Computed values

formula  symmetry  system  theory  remark  result  lab value
iron  Im-3m  biaxially strained by +0.8% in the (001) plane  DFT (r2SCAN)  -  D(E) averaged from about 0.2 eV below to about 0.2 eV above EF 0.828 states/eV per atom; mean magnitude of the group velocity on the Fermi surface 3.997 10⁵ m/s; degree of spin polarisation around EF -20.47 %; highest spin moment of any atom 2.490 μ_B  unstrained Fe (Im-3m): ordered moment 2.2 μB (for Fe, polarized neutron diffraction)
Co3Ti2Si4  P-3m1  using the Co3V2Si4 cell parameters  DFT-LDA  -  D(E) averaged from about 0.2 eV below to about 0.2 eV above EF 0.686 states/eV per atom  -
TiMoS3Se  P3m1  uniaxial strain ∥ [11-20]: -1%  DFT (PBE)  -  D(E) averaged from about 0.2 eV below to about 0.2 eV above EF 0.197 states/eV per atom  -
Sn3Bi2  P-3m1  on the lattice of Pb3Bi2  DFT (PBE)  doubtful  D(E) averaged from about 0.2 eV below to about 0.2 eV above EF 0.449 states/eV per atom  -
Ca3In  Fm-3m  +0.75% biaxial strain in the (111) plane  DFT (r2SCAN)  -  D(E) averaged from about 0.2 eV below to about 0.2 eV above EF 0.657 states/eV per atom; mean magnitude of the group velocity on the Fermi surface 4.328 10⁵ m/s; total energy per atom referenced to zero strain 0.802 meV per atom; average in-plane stress (σxx + σyy)/2 (tensile > 0) 0.497 GPa  -
molybdenum  Im-3m  -  DFT-LDA  -  D(E) averaged from about 0.2 eV below to about 0.2 eV above EF 0.621 states/eV per atom; mean magnitude of the group velocity on the Fermi surface 8.178 10⁵ m/s; G_Hill 127.8 GPa; Young's modulus (Voigt–Reuss–Hill average) 334.7 GPa; single-crystal elastic constant C11 513.0 GPa; single-crystal elastic constant C12 182.5 GPa  shear modulus 120 GPa (polycrystal, arc-cast), Young's modulus 324 GPa (bcc), C11 460 GPa (bcc, single crystal, 298 K), C12 176 GPa (bcc, single crystal, 298 K)
gamma titanium aluminide  -  -  DFT (PBE)  -  D(E) averaged from about 0.2 eV below to about 0.2 eV above EF 0.910 states/eV per atom; mean magnitude of the group velocity on the Fermi surface 3.691 10⁵ m/s; E − E(CuPt-type) -217.1 meV per atom  -
hcp Ir  P63/mmc  at 15 GPa  WC  -  D(E) averaged from about 0.2 eV below to about 0.2 eV above EF 1.103 states/eV per atom  -
PbSiGe2  Pmm2  -  TPSS  -  D(E) averaged from about 0.2 eV below to about 0.2 eV above EF 0.068 states/eV per atom  -
ScNbH2  Pmmm  -  RPBE  -  D(E) averaged from about 0.2 eV below to about 0.2 eV above EF 0.456 states/eV per atom; mean magnitude of the group velocity on the Fermi surface 3.190 10⁵ m/s  -
SnSi2Ge3  P3m1  under uniaxial strain of +2% in the [0001] direction, other dimensions fixed  optB88-vdW  -  D(E) averaged from about 0.2 eV below to about 0.2 eV above EF 0.045 states/eV per atom  -
HfZrN2  P4/mmm  biaxially strained by -0.8% in the (001) plane  DFT (PBEsol)  -  D(E) averaged from about 0.2 eV below to about 0.2 eV above EF 0.303 states/eV per atom; mean magnitude of the group velocity on the Fermi surface 10.20 10⁵ m/s; total energy per atom referenced to zero strain 3.305 meV per atom; average in-plane stress (σxx + σyy)/2 (tensile > 0) -5.610 GPa  -